Simulation summary

When monoclinic AgAlGe2O6 (C2/c, #15) is calculated with HSE06, the calculated least direct gap is 3.48 eV and the calculated band gap with spin-orbit coupling is 3.21 eV.
When Ca3Mg2Cu2As4 (P-3m1) is calculated with HSE06, the calculated least direct gap is 1.46 eV and the calculated band gap with spin-orbit coupling is 0.88 eV.
When Cs3Dy2US6 (C2/m) is calculated with HSE06 (remark: 4f levels left out), the calculated least direct gap is 0.81 eV.
We ran HSE06 on monoclinic P3TeO9 (Cc, #9) and found that its calculated least direct gap is 3.86 eV and its calculated band gap with spin-orbit coupling is 2.11 eV.
When Ta2NbSe2S4 (Cm) is calculated with HSE06, the calculated least direct gap is 0.77 eV.
When SnNbMoO6 (P42nm) is calculated with HSE06, the calculated least direct gap is 1.69 eV.
When tetragonal Cs-In-Ga compound Cs3InGa8 (I-4m2, #119) is calculated with HSE06, the calculated least direct gap is 0.76 eV and the calculated band gap with spin-orbit coupling is 0.54 eV.
When orthorhombic Tl2O2BrCl (Pmm2, #25) is calculated with HSE06, the calculated least direct gap is 1.78 eV, the calculated band gap with spin-orbit coupling is 1.67 eV and the calculated least direct gap with spin-orbit coupling is 1.73 eV.
When triclinic Ag2S2O7 (P-1, #2) is calculated with HSE06, the calculated least direct gap is 4.65 eV and the calculated band gap with spin-orbit coupling is 4.38 eV.
When triclinic Fe(CO3)(SO4) (P-1, #2) is calculated with HSE06, the calculated least direct gap is 2.40 eV.
We ran HSE06 on SrLaScO4 (Cmc21) and found that its calculated least direct gap is 5.40 eV and its calculated band gap with spin-orbit coupling is 5.40 eV.
We ran r2SCAN on monoclinic rubidium lithium tin oxide (Rb2Li2SnO4) (C2/m, #12) and found that its calculated least direct gap is 3.63 eV and its calculated band gap with spin-orbit coupling is 3.34 eV.